Relaxed structures from a DFT study of the reaction SiH2Cl2(g) → SiH2Cl* + Cl* (dissociative adsorption; SiH2Cl goes to the P atom and Cl to the Ge atom) at the two atoms of one dimer (bare Ge and bare P) on otherwise H-covered Ge(001)-2×1

They can include metastable forms and reference structures, such as a clean host or a free molecule. Learned potentials proposed many of the starting structures, and made any amorphous part.

A slab (Cl2Ge111H48PSi, net moment 1 μB), relaxed in r2SCAN+rVV10 with the first 64 atoms held:
163
Lattice="16.001 0 0 0 16.001 0 0 0 27.5" pbc="T T F"
H 2 0.829 6
H 6 0.829 6
H 10.001 0.829 6
H 14.001 0.829 6
H 2 3.171 6
H 6 3.171 6
H 10.001 3.171 6
H 14.001 3.171 6
H 2 4.829 6
H 6 4.829 6
H 10.001 4.829 6
H 14.001 4.829 6
H 2 7.171 6
H 6 7.171 6
H 10.001 7.171 6
H 14.001 7.171 6
H 2 8.83 6
H 6 8.83 6
H 10.001 8.83 6
H 14.001 8.83 6
H 2 11.172 6
H 6 11.172 6
H 10.001 11.172 6
H 14.001 11.172 6
H 2 12.83 6
H 6 12.83 6
H 10.001 12.83 6
H 14.001 12.83 6
H 2 15.172 6
H 6 15.172 6
H 10.001 15.172 6
H 14.001 15.172 6
Ge 2 2 7
Ge 6 2 7
Ge 10.001 2 7
Ge 14.001 2 7
Ge 2 6 7
Ge 6 6 7
Ge 10.001 6 7
Ge 14.001 6 7
Ge 2 10.001 7
Ge 6 10.001 7
Ge 10.001 10.001 7
Ge 14.001 10.001 7
Ge 2 14.001 7
Ge 6 14.001 7
Ge 10.001 14.001 7
Ge 14.001 14.001 7
Ge 0 2 8.414
Ge 4 2 8.414
Ge 8.001 2 8.414
Ge 12.001 2 8.414
Ge 0 6 8.414
Ge 4 6 8.414
Ge 8.001 6 8.414
Ge 12.001 6 8.414
Ge 0 10.001 8.414
Ge 4 10.001 8.414
Ge 8.001 10.001 8.414
Ge 12.001 10.001 8.414
Ge 0 14.001 8.414
Ge 4 14.001 8.414
Ge 8.001 14.001 8.414
Ge 12.001 14.001 8.414
Ge 4.033 0 9.824
Ge 7.974 0 9.826
Ge 12.035 0 9.824
Ge 15.971 0 9.825
Ge 4.031 4.001 9.823
Ge 7.966 3.998 9.819
Ge 12.038 4 9.822
Ge 15.966 4.003 9.827
Ge 4.027 8.001 9.822
Ge 7.959 8.001 9.811
Ge 12.036 8.001 9.82
Ge 15.975 8.001 9.818
Ge 4.03 12 9.824
Ge 7.968 12.002 9.82
Ge 12.038 12 9.823
Ge 15.965 11.998 9.828
Ge 10.001 3.983 11.136
Ge 9.99 8.003 11.123
Ge 10.002 12.015 11.14
Ge 2.001 0 11.152
Ge 10.008 0 11.155
Ge 1.999 3.999 11.15
Ge 1.999 8.001 11.154
Ge 1.998 12 11.152
Ge 6.003 0 11.323
Ge 14.002 -0.001 11.325
Ge 6.003 3.997 11.321
Ge 13.997 4.01 11.336
Ge 5.998 8.001 11.316
Ge 14.011 8.002 11.313
Ge 6.004 12.004 11.321
Ge 13.997 11.99 11.338
Ge 2.002 2 12.515
Ge 10.008 2 12.519
Ge 1.998 5.999 12.513
Ge 9.987 6.002 12.47
Ge 1.995 10.001 12.518
Ge 9.996 9.998 12.48
Ge 2.002 14 12.515
Ge 10.008 14.002 12.518
Ge 6.004 2 12.787
Ge 14.004 2.003 12.788
Ge 6.001 6.004 12.778
Ge 14.001 6.026 12.796
Ge 6.002 9.997 12.779
Ge 14.001 9.976 12.803
Ge 6.004 14.002 12.787
Ge 14.003 13.998 12.789
Ge 11.84 6.097 14.038
Ge 0.121 2.002 14.077
Ge 3.884 2.001 14.075
Ge 8.125 1.999 14.075
Ge 11.889 2.025 14.083
Ge 0.124 6.007 14.086
Ge 3.887 5.995 14.067
Ge 8.128 5.994 14.057
Ge 11.847 9.907 14.058
Ge 0.121 9.994 14.095
Ge 3.887 10.005 14.067
Ge 8.129 10.009 14.059
Ge 0.121 13.998 14.077
Ge 3.884 14 14.074
Ge 8.124 14.003 14.074
Ge 11.887 13.974 14.083
Ge 0.754 0 15.336
Ge 3.25 0 15.335
Ge 8.76 0 15.336
Ge 11.257 0 15.337
Ge 0.752 4.002 15.342
Ge 3.249 4.001 15.336
Ge 8.765 4.003 15.325
Ge 11.259 4.065 15.324
Ge 0.792 7.998 15.341
Ge 3.278 8 15.323
Ge 8.899 8.001 15.276
Ge 11.257 11.942 15.334
Ge 0.754 12.001 15.345
Ge 3.251 12 15.336
Ge 8.764 12 15.326
P 11.307 7.996 15.368
H 13.875 6.77 16.531
H 0.22 -0.001 16.778
H 3.786 0 16.777
H 8.224 0 16.778
H 11.785 0.001 16.782
H 0.217 4.003 16.784
H 3.79 4.006 16.776
H 8.221 4.021 16.763
H 11.791 4.071 16.769
H 0.319 7.987 16.8
H 3.817 7.999 16.763
H 0.224 12.007 16.788
H 3.793 11.998 16.775
H 8.214 11.983 16.761
H 11.779 11.957 16.78
Cl 13.803 9.441 17.658
Si 13.565 7.411 17.823
H 12.228 7.106 18.35
Cl 14.934 6.707 19.182

A slab (Cl2Ge111H48PSi, net moment 1 μB), relaxed in r2SCAN+rVV10 with the first 64 atoms held:
163
Lattice="16.001 0 0 0 16.001 0 0 0 27.5" pbc="T T F"
H 2 0.829 6
H 6 0.829 6
H 10.001 0.829 6
H 14.001 0.829 6
H 2 3.171 6
H 6 3.171 6
H 10.001 3.171 6
H 14.001 3.171 6
H 2 4.829 6
H 6 4.829 6
H 10.001 4.829 6
H 14.001 4.829 6
H 2 7.171 6
H 6 7.171 6
H 10.001 7.171 6
H 14.001 7.171 6
H 2 8.83 6
H 6 8.83 6
H 10.001 8.83 6
H 14.001 8.83 6
H 2 11.172 6
H 6 11.172 6
H 10.001 11.172 6
H 14.001 11.172 6
H 2 12.83 6
H 6 12.83 6
H 10.001 12.83 6
H 14.001 12.83 6
H 2 15.172 6
H 6 15.172 6
H 10.001 15.172 6
H 14.001 15.172 6
Ge 2 2 7
Ge 6 2 7
Ge 10.001 2 7
Ge 14.001 2 7
Ge 2 6 7
Ge 6 6 7
Ge 10.001 6 7
Ge 14.001 6 7
Ge 2 10.001 7
Ge 6 10.001 7
Ge 10.001 10.001 7
Ge 14.001 10.001 7
Ge 2 14.001 7
Ge 6 14.001 7
Ge 10.001 14.001 7
Ge 14.001 14.001 7
Ge 0 2 8.414
Ge 4 2 8.414
Ge 8.001 2 8.414
Ge 12.001 2 8.414
Ge 0 6 8.414
Ge 4 6 8.414
Ge 8.001 6 8.414
Ge 12.001 6 8.414
Ge 0 10.001 8.414
Ge 4 10.001 8.414
Ge 8.001 10.001 8.414
Ge 12.001 10.001 8.414
Ge 0 14.001 8.414
Ge 4 14.001 8.414
Ge 8.001 14.001 8.414
Ge 12.001 14.001 8.414
Ge 4.033 0 9.824
Ge 7.974 0 9.826
Ge 12.035 0 9.822
Ge 15.97 0 9.824
Ge 4.031 4.001 9.825
Ge 7.967 4 9.822
Ge 12.036 4 9.82
Ge 15.964 4.003 9.827
Ge 4.028 8.001 9.823
Ge 7.957 8.001 9.812
Ge 12.032 8.001 9.82
Ge 15.972 8.001 9.819
Ge 4.032 11.999 9.825
Ge 7.967 12.001 9.822
Ge 12.037 12.001 9.82
Ge 15.965 11.998 9.828
Ge 2.001 -0.001 11.15
Ge 1.998 4 11.149
Ge 10.003 3.989 11.142
Ge 9.988 8.002 11.126
Ge 10.004 12.014 11.14
Ge 10.009 0.002 11.153
Ge 1.999 8.001 11.152
Ge 1.999 12 11.151
Ge 6.003 0.001 11.322
Ge 14.001 -0.001 11.324
Ge 6.003 4.001 11.325
Ge 13.993 4.008 11.334
Ge 5.998 8.001 11.318
Ge 14.007 8.001 11.313
Ge 6.003 11.998 11.327
Ge 13.995 11.992 11.334
Ge 2.002 2 12.513
Ge 10.007 2.001 12.518
Ge 1.995 6 12.512
Ge 9.988 6.005 12.48
Ge 2 10.001 12.517
Ge 9.991 9.998 12.48
Ge 2.002 14 12.514
Ge 10.01 14.003 12.514
Ge 6.005 2 12.787
Ge 13.999 2.002 12.787
Ge 6.002 6.009 12.786
Ge 13.99 6.022 12.795
Ge 6.004 9.991 12.791
Ge 13.992 9.98 12.797
Ge 6.005 14.002 12.785
Ge 14 13.998 12.788
Ge 0.119 2 14.072
Ge 3.884 1.999 14.073
Ge 8.125 2 14.076
Ge 11.886 2.027 14.083
Ge 0.114 6.003 14.076
Ge 3.88 5.998 14.069
Ge 8.131 6.002 14.069
Ge 11.84 6.105 14.055
Ge 11.84 9.899 14.057
Ge 0.117 9.999 14.078
Ge 3.884 10.001 14.079
Ge 8.137 9.999 14.07
Ge 0.12 13.999 14.073
Ge 3.885 13.999 14.073
Ge 8.127 14.003 14.067
Ge 11.886 13.974 14.084
Ge 0.754 -0.001 15.333
Ge 3.249 -0.001 15.333
Ge 11.255 0 15.336
Ge 0.75 4 15.333
Ge 3.246 4 15.333
Ge 8.762 4.004 15.326
Ge 11.257 4.063 15.327
Ge 0.75 8 15.339
Ge 3.242 7.996 15.328
Ge 8.929 7.997 15.296
Ge 11.253 11.939 15.33
Ge 0.754 12 15.337
Ge 3.251 12.002 15.34
Ge 8.759 12.003 15.322
Ge 8.759 15.999 15.332
P 11.344 8.001 15.409
H 6.223 9.772 16.563
H 0.218 -0.001 16.775
H 3.785 0 16.775
H 11.782 0.001 16.781
H 0.216 3.999 16.775
H 3.783 4.006 16.775
H 8.218 4.016 16.764
H 11.784 4.057 16.771
H 0.222 7.998 16.783
H 3.771 7.982 16.774
H 11.78 11.948 16.774
H 0.218 12.002 16.779
H 3.791 12.004 16.779
H 8.204 12.012 16.754
H 8.22 15.996 16.773
H 6.259 7.645 17.796
Si 6.346 9.113 17.88
Cl 8.145 9.612 18.711
Cl 4.844 9.805 19.079

A slab (Cl2Ge111H48PSi, net moment 1 μB), relaxed in r2SCAN+rVV10 with the first 64 atoms held:
163
Lattice="16.001 0 0 0 16.001 0 0 0 27.5" pbc="T T F"
H 2 0.829 6
H 6 0.829 6
H 10.001 0.829 6
H 14.001 0.829 6
H 2 3.171 6
H 6 3.171 6
H 10.001 3.171 6
H 14.001 3.171 6
H 2 4.829 6
H 6 4.829 6
H 10.001 4.829 6
H 14.001 4.829 6
H 2 7.171 6
H 6 7.171 6
H 10.001 7.171 6
H 14.001 7.171 6
H 2 8.83 6
H 6 8.83 6
H 10.001 8.83 6
H 14.001 8.83 6
H 2 11.172 6
H 6 11.172 6
H 10.001 11.172 6
H 14.001 11.172 6
H 2 12.83 6
H 6 12.83 6
H 10.001 12.83 6
H 14.001 12.83 6
H 2 15.172 6
H 6 15.172 6
H 10.001 15.172 6
H 14.001 15.172 6
Ge 2 2 7
Ge 6 2 7
Ge 10.001 2 7
Ge 14.001 2 7
Ge 2 6 7
Ge 6 6 7
Ge 10.001 6 7
Ge 14.001 6 7
Ge 2 10.001 7
Ge 6 10.001 7
Ge 10.001 10.001 7
Ge 14.001 10.001 7
Ge 2 14.001 7
Ge 6 14.001 7
Ge 10.001 14.001 7
Ge 14.001 14.001 7
Ge 0 2 8.414
Ge 4 2 8.414
Ge 8.001 2 8.414
Ge 12.001 2 8.414
Ge 0 6 8.414
Ge 4 6 8.414
Ge 8.001 6 8.414
Ge 12.001 6 8.414
Ge 0 10.001 8.414
Ge 4 10.001 8.414
Ge 8.001 10.001 8.414
Ge 12.001 10.001 8.414
Ge 0 14.001 8.414
Ge 4 14.001 8.414
Ge 8.001 14.001 8.414
Ge 12.001 14.001 8.414
Ge 4.032 0 9.822
Ge 7.974 0 9.825
Ge 12.035 0 9.823
Ge 15.97 0 9.824
Ge 4.03 4.001 9.824
Ge 7.968 3.998 9.819
Ge 12.038 4.001 9.823
Ge 15.964 4.004 9.828
Ge 4.027 8 9.823
Ge 7.961 8.001 9.812
Ge 12.036 8 9.821
Ge 15.973 8.001 9.82
Ge 4.03 12 9.823
Ge 7.969 12.003 9.819
Ge 12.039 12 9.823
Ge 15.964 11.998 9.828
Ge 2.001 0 11.15
Ge 10.002 3.987 11.14
Ge 9.991 8.001 11.127
Ge 10.003 12.014 11.14
Ge 10.007 0 11.152
Ge 1.998 4.002 11.151
Ge 1.998 8 11.154
Ge 1.998 12 11.15
Ge 6.002 0 11.318
Ge 14.001 0 11.326
Ge 6.004 3.997 11.319
Ge 13.996 4.012 11.34
Ge 5.999 8 11.313
Ge 14.009 8.001 11.318
Ge 6.004 12.004 11.319
Ge 13.996 11.988 11.34
Ge 2.001 2.001 12.513
Ge 10.006 1.999 12.515
Ge 1.995 6 12.518
Ge 9.995 6.003 12.479
Ge 1.996 10.002 12.517
Ge 9.996 9.998 12.481
Ge 2.002 14.001 12.512
Ge 10.007 14.002 12.516
Ge 6.004 1.999 12.782
Ge 14.001 2.003 12.789
Ge 6.003 6.004 12.774
Ge 13.999 6.025 12.807
Ge 6.004 9.997 12.774
Ge 13.999 9.975 12.81
Ge 6.004 14.003 12.781
Ge 14.001 13.997 12.789
Ge 0.121 2.002 14.074
Ge 3.885 1.999 14.071
Ge 8.122 1.998 14.07
Ge 11.885 2.025 14.081
Ge 0.123 6.01 14.098
Ge 3.891 5.995 14.063
Ge 8.127 5.995 14.057
Ge 11.842 6.097 14.062
Ge 11.841 9.902 14.064
Ge 0.125 9.993 14.096
Ge 3.891 10.006 14.062
Ge 8.127 10.006 14.057
Ge 0.122 13.999 14.074
Ge 3.885 14.001 14.07
Ge 8.122 14.004 14.069
Ge 11.885 13.974 14.083
Ge 0.755 0 15.333
Ge 3.251 0 15.332
Ge 8.757 0 15.332
Ge 11.253 -0.001 15.335
Ge 0.758 3.998 15.341
Ge 3.255 4 15.332
Ge 8.758 4.001 15.32
Ge 11.25 4.057 15.329
Ge 0.803 8.001 15.349
Ge 3.286 8.001 15.317
Ge 8.9 8 15.277
Ge 11.248 11.942 15.333
Ge 0.76 12.003 15.34
Ge 3.256 12.001 15.331
Ge 8.756 12.001 15.32
P 11.306 7.999 15.391
H 0.222 -0.001 16.776
H 3.788 0 16.773
H 8.219 0 16.774
H 11.78 0 16.781
H 0.232 3.984 16.786
H 3.796 4.002 16.772
H 8.209 4.016 16.757
H 11.763 4.036 16.778
H 0.348 8.002 16.812
H 3.828 8.003 16.757
H 0.235 12.015 16.786
H 3.797 12 16.771
H 8.202 11.991 16.754
H 11.761 11.965 16.782
Cl 13.91 6.316 17.449
Cl 13.911 9.695 17.441
Si 13.365 8.008 18.464
H 11.909 8.007 18.66
H 14.112 8.012 19.733
